(110)-oriented NbNi4Rh surface in F-43m, terminated by 2 Ni, with NbNi2Rh beneath
functional: r2SCAN meta-GGA
vacuum work function: 4.35 eV

(011)-oriented BaCa14Mg surface in Amm2, BaCa3-terminated, with 4 Ca beneath
functional: r2SCAN meta-GGA
vacuum work function: 2.67 eV

(10-11)-oriented Zr5ZnSb3 surface in P63/mcm, terminated by a half layer of Zn, with Zr beneath
functional: r2SCAN meta-GGA
vacuum work function: 3.65 eV

(111)-oriented NbFe4Ru surface in F-43m, terminated by 3 Fe, with Ru beneath
functional: r2SCAN meta-GGA
vacuum work function: 4.48 eV

(001)-oriented SrMnSb2 surface in P4/nmm, Sr-terminated, with Sb beneath
functional: r2SCAN+rVV10
vacuum work function: 2.76 eV

(001)-oriented orthorhombic W2C surface, terminated by a half layer of W, with C beneath
functional: r2SCAN meta-GGA
vacuum work function: 4.48 eV
observed: W2C (phase not stated): work function 4.58 eV (Richardson value, A = 190 A/cm2K2, thermionic emission)

(100)-oriented Sc3ZrO surface in Cm, terminated by a half layer of O, with Sc3Zr, O and Sc beneath
functional: r2SCAN meta-GGA
vacuum work function: 3.86 eV

(110)-oriented Ti2Pd3 surface in Cmcm, Pd-terminated, with Ti beneath
functional: r2SCAN meta-GGA
vacuum work function: 4.13 eV

(021)-oriented Li4Si2H surface in Cmmm, terminated by a half layer of Li, with Li and Si beneath
functional: r2SCAN meta-GGA
vacuum work function: 2.51 eV

(001)-oriented BaMg2Ge2 surface in I4/mmm, terminated by a half layer of Ba, with Ge beneath
functional: r2SCAN meta-GGA
vacuum work function: 2.43 eV

La2Ru2Ga3 in P-1, (011) surface, ending in LaGa over Ru
functional: r2SCAN meta-GGA
vacuum work function: 3.24 eV

(111)-oriented Ag2CuVTe4 surface in P-42m, V-terminated, with Te beneath
functional: r2SCAN+rVV10
vacuum work function: 4.74 eV

(001)-oriented SrPd2Bi2 surface in P4/nmm, terminated by a half layer of Sr, with Bi beneath
functional: r2SCAN+rVV10
vacuum work function: 2.62 eV

(102)-oriented Sc2NiCuGa4 surface in Amm2, terminated by a half layer of Sc, with Sc and Ga beneath
functional: r2SCAN meta-GGA
vacuum work function: 3.15 eV

Sr4BiO6 in R-3c, (11-20) surface, ending in half a plane of Sr2Bi2 over 2 O
functional: r2SCAN meta-GGA
vacuum work function: 2.36 eV

(111)-oriented ZrNi4In surface in F-43m, In-terminated, with Ni beneath
functional: r2SCAN meta-GGA
vacuum work function: 4.60 eV

Fe2Co3Ni2 in C2/m, (001) surface, ending in Co over Ni
functional: r2SCAN meta-GGA
vacuum work function: 4.25 eV

Ta2CrB2 in P4/mbm, (201) surface, ending in B over Ta
functional: r2SCAN meta-GGA
vacuum work function: 4.59 eV

(011)-oriented RuSi surface in Immm, Si-terminated, with Ru beneath
functional: r2SCAN meta-GGA
vacuum work function: 5.07 eV

(001)-oriented HfMoSi surface in Pnma, Hf-terminated, with Si beneath
functional: r2SCAN meta-GGA
vacuum work function: 4.30 eV

(110)-oriented Ti4CoBi2 surface in I4/mcm, terminated by 2 Bi, with 2 Ti beneath
functional: r2SCAN meta-GGA
vacuum work function: 4.46 eV

(001)-oriented WRu3 surface in Pmm2, Ru-terminated, with Ru and W beneath
functional: r2SCAN meta-GGA
vacuum work function: 4.69 eV

(211)-oriented Zn4P6N12S surface in I-43m, terminated by a half layer of N, with 2 P beneath
functional: r2SCAN meta-GGA
vacuum work function: 6.23 eV

(110)-oriented ScTi2Sn surface in Cmcm, Ti-terminated, with Ti and Sc beneath
functional: r2SCAN meta-GGA
vacuum work function: 3.54 eV

(001)-oriented YCu2Ge2 surface in I4/mmm, Y-terminated, with Ge beneath
functional: r2SCAN meta-GGA
vacuum work function: 2.40 eV

(100)-oriented cubic Laves phase YCo2 surface in Fd-3m, terminated by a half layer of Y, with 2 Co beneath
functional: r2SCAN meta-GGA
vacuum work function: 3.09 eV

(101)-oriented Mn2Sb3Te surface in Pm, Te-terminated, with Sb beneath
functional: r2SCAN meta-GGA
vacuum work function: 4.98 eV

TiTa3B4 in Pmm2, (010) surface, ending in Ta2B2 over TiTaB2
functional: r2SCAN meta-GGA
vacuum work function: 4.21 eV

(011)-oriented Sr3Al2Sn2 surface in Immm, terminated by a half layer of Sr, with Sr and Sn beneath
functional: r2SCAN meta-GGA
vacuum work function: 2.54 eV

YHf2N3 in P-3m1, (10-11) surface, ending in half a plane of Y over N
functional: r2SCAN meta-GGA
vacuum work function: 2.54 eV

(111)-oriented C15 GdRh2 surface, terminated by a half layer of Gd, with 3 Rh beneath
functional: r2SCAN meta-GGA
vacuum work function: 3.00 eV

(001)-oriented SrCu2Ge2 surface in I4/mmm, Sr-terminated, with Ge beneath
functional: r2SCAN meta-GGA
vacuum work function: 2.40 eV